Calculated properties

Crystal, Symmetry, Functional, Result
Ba2BiScS5, Cmc21, r²SCAN+rVV10, average Bader volume of Ba 26.4 Å³; average Bader volume of Bi 24.2 Å³; average Bader volume of Sc 10.9 Å³; average Bader volume of S 30.2 Å³
C6H16F2N2O6SU, No. 2, r²SCAN+rVV10, average Bader volume of N 12.0 Å³; average Bader volume of H 5.0 Å³; average Bader volume of U 14.3 Å³; average Bader volume of C 7.8 Å³; average Bader volume of O 16.4 Å³; average Bader volume of S 3.5 Å³
Pd3BaSi, No. 74, DFT (r2SCAN), average Bader volume of Ba 25.4 Å³; average Bader volume of Pd 21.6 Å³; average Bader volume of Si 14.5 Å³
GaSbS3, No. 62, r²SCAN+rVV10, average Bader volume of Ga 12.2 Å³; average Bader volume of Sb 22.5 Å³; average Bader volume of S 26.3 Å³
C5H4O4N2, P21, r²SCAN+rVV10, average Bader volume of C 9.3 Å³; average Bader volume of H 4.8 Å³; average Bader volume of O 15.3 Å³; average Bader volume of N 10.0 Å³
C44H32, P-1, r²SCAN+rVV10, average Bader volume of C 10.4 Å³; average Bader volume of H 6.8 Å³
MgAg6S4, No. 137, DFT (r2SCAN), average Bader volume of Ag 21.6 Å³; average Bader volume of Mg 6.1 Å³; average Bader volume of S 25.4 Å³
AlIr5Sc4, No. 123, DFT (r2SCAN), average Bader volume of Sc 9.3 Å³; average Bader volume of Ir 23.4 Å³; average Bader volume of Al 5.1 Å³
Y2K3SbTe6, No. 12, r²SCAN+rVV10, average Bader volume of K 22.4 Å³; average Bader volume of Y 16.7 Å³; average Bader volume of Sb 24.9 Å³; average Bader volume of Te 49.2 Å³
AgCuLa, No. 12, DFT (r2SCAN), average Bader volume of La 23.3 Å³; average Bader volume of Cu 18.6 Å³; average Bader volume of Ag 24.1 Å³
Cu4Ba3As4, No. 12, DFT (r2SCAN), average Bader volume of Ba 27.1 Å³; average Bader volume of Cu 17.2 Å³; average Bader volume of As 27.7 Å³
AlNi2Sc2, No. 15, DFT (r2SCAN), average Bader volume of Sc 11.5 Å³; average Bader volume of Ni 21.6 Å³; average Bader volume of Al 14.0 Å³